Simulation summary

Ca5P8 [C2/m] by r2SCAN => formation energy from the elements -1.08 eV/atom
CsCl-type PrCd by r2SCAN => position of the reflectivity dip 460 nm, dip reflectance 48 %
BaLa$_{3}$Cr$_{3}$TiO$_{12}$ [No. 47] by r2SCAN+U => largest sphere-integrated spin magnetisation 2.33 Bohr magnetons
NiTeSe [Pmn21] by r2SCAN => mean net atomic charge of Ni from Bader analysis 0.43 e, mean net atomic charge of Te from Bader analysis 0.06 e, mean net atomic charge of Se from Bader analysis -0.49 e
Mn3O4 [C2/m] by r2SCAN+U => effective density of states at the valence band edge at room temperature 8.2e+19 cm^-3, energy separation to the next valence band of the same spin 0.00 eV, energy offset to the valence-band maximum of the other spin channel 0.13 eV
gadolinium iron carbide (Gd$_{2}$FeC$_{2}$) [No. 12] by r2SCAN => magnetization M 0.00 μB per atom
Ti-Ir-Zn compound Ti$_{6}$IrZn [No. 38] by r2SCAN => magnetization M 0.00 μB per atom
silver nickel selenide (AgNi$_{4}$Se$_{8}$) [No. 216] by r2SCAN => mean atomic volume 20.2 A^3/atom
sodium lithium cobalt fluoride (Na$_{2}$LiCoF$_{6}$) [No. 87] by r2SCAN+U => splitting of the top two valence bands 0.00 eV
MgBr$_{2}$·2H$_{2}$O [No. 12] by r2SCAN+rVV10 => minimum oxygen–hydrogen bond distance d$_{min}$ 0.97 Å, minimum magnesium–oxygen bond distance d$_{min}$ 2.01 Å, minimum hydrogen–bromine bond distance d$_{min}$ 2.35 Å
barium nickel silicide (Ba$_{2}$NiSi$_{3}$) [No. 189] by r2SCAN => Ba-5d N(E$_{F}$) per eV per Ba atom 0.57, Ni-3d N(E$_{F}$) per eV per Ni atom 0.35, Si-3p N(E$_{F}$) per eV per Si atom 0.30
francium sodium cerium iodide (Fr$_{2}$NaCeI$_{6}$) [No. 225] by r2SCAN+U => energy separation to the next valence band of the same spin 0.54 eV, energy offset to the valence-band maximum of the other spin channel 0.55 eV